Simulation summary

dielectric-dependent range-separated hybrid r²SCAN run on free-standing 2H-WS2 monolayer with As at the W site finished: highest thermodynamically stable charge state = 1 e, minimum stable charge state = -1 e
HSE06 run on antimonselite (antimony selenide), Be_Sb defect, Wyckoff 4c, CN = 6 (Se), d_avg = 2.95 Å (remark: not checked against measurements) finished: maximum stable charge state, q_max = 1 e, lowest thermodynamically stable charge state = -1 e
HSE06 run on cubic calcium fluoride, C_F defect finished: maximum stable charge state, q_max = 5 e, lowest thermodynamically stable charge state = -2 e
r²SCAN with HSE06 band edges run on zinc-blende GeSi [F-43m], vanadium (V, which isn't a vacancy) on Si's site (remark: a charge may not be stable; a further charge may be stable; this method missed its lab check) finished: maximum stable charge state, q_max = 0.00 e